Calculated properties

Task: estimate the PET-MAD-S 1.6 (machine-learned potential) result for a Zn atom occupying an In lattice site (Zn_In) (next to 2 In and 10 Sr) in Sr7In3O2 (space group P2/m, no. 10) (sublattice concentration 1/6).
Answer: ΔE_sub 1.11 eV

Q: What does LDA give for KBiO2 (space group C2/c)?
A: The calculated E_gap is 1.84 eV.